At the hybrid DFT (HSE06) level, K2MgZrS4 (P2/m) shows a length of lattice vector a of 6.641 Å, a lattice parameter b of 3.831 Å, a lattice parameter c of 7.593 Å, a crystal density of 2.896 g/cc, a mean nearest-neighbor separation of 2.717 Å and an interaxial angle β in the conventional cell of 107.1 °. According to DFT-PBEsol, ZrAgGa2 (P4/mmm) (under biaxial strain of +3% in the (001) plane) has a lowest optical phonon frequency at Γ (imaginary shown as negative) of 94.78 cm-1. At the rVV10 level, Ge2S3Se (Pm) (under biaxial strain of +1% in the (100) plane) shows an E_strained − E_unstrained of 1.954 meV per atom and an average in-plane normal stress (+ tensile, − compressive) of 1.445 GPa. At the DFT (r2SCAN) level, Sc2In2AlN5 (R3m) (remark: without LO-TO splitting) shows a maximum zone-center phonon frequency (no LO-TO splitting) of 679 cm-1. According to DFT-PBEsol, In2Ga2TiN5 (R3m) has an E_f of -0.41 eV/atom. According to DFT (r2SCAN), PtIrSi (F-43m) has a B0 of 259 GPa. According to PET-OMAD-S (machine-learned potential), Ba2MgCd3Ge4 (C222) ((001) biaxial strain, ε∥ = +1%, ε⊥ = 0) has a lowest optical phonon frequency at Γ (imaginary shown as negative) of 32.34 cm-1. At the hybrid DFT (HSE06) level, MgZnInSn (P3m1) (remark: without LO-TO splitting) shows a maximum zone-center phonon frequency (no LO-TO splitting) of 199 cm-1. At the DFT (r2SCAN) level, PtCuAg2 (P4mm) shows a bulk resistivity at room temperature of 3.6 micro-ohm cm. According to DFT (r2SCAN), Sn7Si5C2 (R3m) (remark: without LO-TO splitting) has a maximum zone-center phonon frequency (no LO-TO splitting) of 615 cm-1. At the MGGAC level, CrFeCoSn (F-43m) (remark: doubtful: the cells may be in different spin or electronic states, so their differences needn't come from the stated change) shows a DOS within ~0.2 eV of EF of 1.293 states/eV per atom, a mean Fermi speed of 1.768 10⁵ m/s, an electron spin polarization in an energy window around EF of -47.43 % and a largest atomic spin magnetic moment of 2.410 μB. According to hybrid DFT (HSE06), HgInAlTe4 (I-4) has a lowest optical phonon frequency at Γ (imaginary shown as negative) of 41.44 cm-1.